First-principles data

[PBEsol] diffusion of Cu along the Σ11 (113)[1-10] symmetric tilt GB in fcc Ir (remark: the same calculation in r2SCAN missed its lab check): substitutional Cu energy relative to the most stable Cu site there = 0.00 eV, relative stability of the Cu_Ir–V_Ir pair (energy above the most stable Cu state there) = 1.63 eV